Calculated properties

monoclinic VTaO5 [P2_1/m, monoclinic], (010) slab, 5.6 Å film by DFT-r2SCAN => mean distance to the nearest neighbour 1.772 Å, distance between the film's outermost nuclei 5.529 Å, shortest distance between two atoms 1.585 Å
orthorhombic BiSbS2I2 [Pmc2_1, orthorhombic] by PET-MAD-S 1.6+D3(BJ) (machine-learned potential) => bulk modulus 21 GPa
tetragonal Mg3SiO5 [P4/nmm, tetragonal] by rigid-ion Morse (force field) => shear modulus (Hill average) 71.00 GPa, Young's modulus (Hill average) 183.3 GPa, elastic constant C11 259.7 GPa, elastic constant C12 70.85 GPa, elastic constant C13 118.2 GPa, elastic constant C33 185.5 GPa
dicadmium stannate, (010)-oriented film, about 10 Å thick, with Zn for the outermost Cd by PBEsol+U => electron affinity 5.68 eV